crystal	space group	system	functional	electronic DOS in a window of about ±0.2 eV centered on the Fermi energy [states/eV per atom]	spin polarisation near the Fermi level [%]	maximum site-projected spin moment [μB]
NbMnSr2O6	Fm-3m, cubic	started as Fm-3m	SOGGA	0.201	-92.56	1.957